DFT results

| Crystal | Space group | Case | Theory | Result |
|---|---|---|---|---|
| tetragonal RbK2H2F | I4/mmm | +0.75% equibiaxial strain in (001) | LDA | strain-induced change in total energy 0.435 meV per atom; mean in-plane normal stress in the tension-positive convention 0.457 GPa |
| orthorhombic CsBrF2 | Pnnm | ε_biax = +1.5% in the (010) plane, all other strains zero | WC | strain-induced change in total energy 1.422 meV per atom; mean in-plane normal stress in the tension-positive convention 0.535 GPa |
| monoclinic Sc3AsS2Se4 | Cm | +2.25% strain applied along the [010] axis | r2SCAN+D3(BJ) | strain-induced change in total energy 3.644 meV per atom; applied uniaxial stress (σ > 0 for tension) 2.262 GPa |
| NaAcSbH | P-6m2 | -1% uniaxial strain along [0001] | rVV10 | strain-induced change in total energy 0.591 meV per atom; applied uniaxial stress (σ > 0 for tension) -0.769 GPa |